First-principles data

aqueous cleavage of the Si-Si bond of SiH3-SiH3 (a cluster model of silicon) by water (helped by F⁻), direct mechanism with no adduct intermediate, 3 additional explicit waters, etchant concentration 1 mol/L; DLPNO-CCSD(T)/CBS//B3LYP-D4 plus ωB97M-V/SMD solvation (remark: this method missed its lab check; rough, as its top isn't a saddle); Gibbs energy barrier at 25 °C (largest rise from the reactants or any minimum reached first) 109.4 kJ/mol; log10 of the Eyring rate per bond in s⁻¹ (25 °C, 1 mol/L of etchant) -6.4
O-deficient, Zn-doped monoclinic Hf₀.₅Zr₀.₅O₂ (P21/c), 9.38% of cation sites holding Zn and 4.69% of O sites empty for charge neutrality, 0 GPa, Zr₁₅Hf₁₄Zn₃O₆₁ quasirandom supercell, single configuration; DFT (LDA) (remark: not checked against measurements); shortest edge of the pseudocubic cell 5.091 Å; middle edge of the pseudocubic cell 5.113 Å; longest edge of the pseudocubic cell 5.245 Å
alpha-SnO (space group P4/nmm), vacancy of O next to a vacancy of O, charge +2, atom: Sn with 2 O at 2.18 to 2.20 Å, 2.1 Å from the defect; PBEsol ΔSCF on r²SCAN geometries (remark: such values missed their lab check, which had only other elements; less sure, as charge may have moved towards the hole); core-level Sn 3d binding-energy shift (relative to the perfect crystal) -0.21 eV
Ru(0001), with a quarter layer of O in hcp hollows (2×2), surface Ru atom (bonded to O and 9 Ru, and to F of the adsorbate; 1.1 Å below the adsorbate-free surface's top heavy atom; one of 2 alike) beside reacted hexafluorobutadiene (split into F (on Ru) and C4F5 (on O and Ru)), coverage 0.99 per nm²; r²SCAN ΔSCF on r²SCAN+rVV10 geometries (remark: its lab check passed, but had no case like this; other products may be lower); core-level Ru 3d5/2 binding energy (from the Fermi level, calibrated to one measured line) 280.23 eV; core-level Ru 3d5/2 binding-energy shift (relative to the substrate's own line) 0.23 eV; initial-state part of the Ru 3d5/2 shift (relative to the substrate's own line) 0.30 eV; final-state (screening) part of the Ru 3d5/2 shift (relative to the substrate's own line) -0.07 eV
monoclinic HfO₂ (space group P2₁/c), hafnium-site aluminum, charge 0, spin 1/2, about C1 symmetry, nucleus: Hf with 7 O at 2.04 to 2.29 Å, 2.29 Å from the atom with the most spin; PBEsol on HSE06 geometries (remark: a lower, rearranged state exists); net spin on the atom (in its Voronoi cell) -0.010 electrons
gas-phase oxidative addition IrCp(CO) + SiH4 → IrH(SiH3)Cp(CO); r²SCAN-D4//ωB97X-D3(BJ) (remark: the same calculation in ωB97M-V missed its lab check on transition metals' reaction enthalpies; strong spin-orbit coupling is left out); reaction enthalpy at 298 K -286.5 kJ/mol
Ru in place of one Ni atom 3.8 Å below the Si-terminated NiSi2(111) surface; RPBE on rescaled rev-vdW-DF2 geometries (remark: the same calculation in rev-vdW-DF2 missed its lab check on pure metals); substitution energy (Ru taken from solid Ru, Ni returned to ferromagnetic solid Ni) -0.38 eV
α-cristobalite SiO₂(101) with 4.9 single Si-OH groups per nm², reaction O-SiH3* + H2O + H2O → O-SiH2(OH)* + H2 + H2O (co-reactant's ligand exchange; following O-H* + SiH3(NiPr2) → O-SiH3* + HNiPr2; the grafted Si is bonded to one O of the surface), 1.63 nm² supercell; ωB97M-V//r²SCAN+rVV10 (remark: r2SCAN+rVV10 missed its lab check on barriers; a higher saddle may lie on the way); activation barrier (from the adsorbed state) 1.45 eV; transition-state energy (relative to the separated reactants) 0.17 eV; reverse barrier (from the adsorbed products) 1.88 eV
gas-phase reaction BH2(CF3) → BH + CHF3; ωB97M(2)//PBE0-D3(BJ) (remark: not checked against measurements); activation enthalpy at 298 K (one step) 412.0 kJ/mol
P21/c monoclinic phase of HfO₂ with Al dopants on 6.25% of cation sites and V co-dopants on 6.25%, 0 GPa, Hf₂₈Al₂V₂O₆₄ quasirandom supercell, single configuration; r²SCAN+rVV10; density 9.477 g/cm³; effective polar phonon frequency 327 cm-1
aqueous conversion of [Pb(NH3)2(OH)(H2O)]⁺ (distorted seesaw, singlet) to [Pb(NH3)2(OH)]⁺ (trigonal pyramidal, singlet), balanced with H2O(l); ωB97M-V/SMD//B3LYP-D4 with no outer waters (remark: not checked against measurements); standard Gibbs energy change at 25 °C -5.4 kJ/mol
reaction PtCl(CO)(g) + e⁻ → Pt(CO)⁺(g) + Cl(g) + 2e⁻; PBE0-D3(BJ)//ωB97X-D3(BJ) (remark: not checked against measurements); thermochemical threshold energy at 0 K 12.38 eV